bare ruthenium(0001), reaction Hf(NMe2)4 → Hf(NMe2)3* + NMe2* (Hf(NMe2)4 = tetrakis(dimethylamido)hafnium) at a full inhibitor layer of C6H6 (bound by C6H6 → C6H6*; 2.5 per nm²), less one molecule per cell,, 1.57 nm² cell
functional: rev-vdW-DF2//r2SCAN+rVV10
remark: not checked against measurements; the inhibitors move aside, over an unknown barrier
transition-state energy (relative to the separated reactants): -0.26 eV
activation barrier (from the adsorbed state): 0.41 eV
shift of the transition-state energy by the inhibitor (inhibited less uninhibited surface, each at its best site): 2.30 eV
reaction energy (from the separated reactants to the adsorbed products): -0.74 eV

amorphous Si3N4, surface groups: 4.3 NH2/nm² + 4.3 NH/nm², reaction N-H* + Ru(dmpd)2 → N-Ru(dmpd)* + Hdmpd (Ru(dmpd)2 = bis(2,4-dimethylpentadienyl)ruthenium) at a full inhibitor layer of acetic acid (bound by AcOH + NH2* → C2H3O2* + NH3; 4.3 per nm²), less one molecule per cell,, 1.16 nm² cell
functional: optB88-vdW//r2SCAN+rVV10
remark: not checked against measurements; a spectator ligand has slipped on or left its metal; its edge-sharing tetrahedra may be unusually reactive; one patch of a glass that a learned potential made; the slab has a lower form
transition-state energy (relative to the separated reactants): 1.90 eV
activation barrier (from the adsorbed state): 2.99 eV
shift of the transition-state energy by the inhibitor (inhibited less uninhibited surface, each at its best site): 1.85 eV
reaction energy (from the separated reactants to the adsorbed products): 0.85 eV

amorphous Al2O3 surface with an OH density of 7.2 nm⁻², reaction O-H* + InCp → O-In* + CpH (InCp = (cyclopentadienyl)indium), 1.11 nm² cell
functional: ωB97M-V//r2SCAN+rVV10
remark: r2SCAN+rVV10 missed its lab check on barriers; one patch of a glass that a learned potential made; the slab has a lower form
transition-state energy (relative to the separated reactants): 0.05 eV

bare Mo(110), reaction [C5H4N]* + Ru(EtCp)2 → EtCp* + [C5H4N]Ru(EtCp)* (Ru(EtCp)2 = bis(ethylcyclopentadienyl)ruthenium) at a full inhibitor layer of pyridine (bound by pyridine → C5H4N* + ½ H2; 4.6 per nm²), less one molecule per cell,, 1.54 nm² cell
functional: r2SCAN+rVV10
remark: not checked against measurements; from a constrained structure, not a true saddle
transition-state energy (relative to the separated reactants): 2.90 eV
activation barrier (from the adsorbed state): 3.76 eV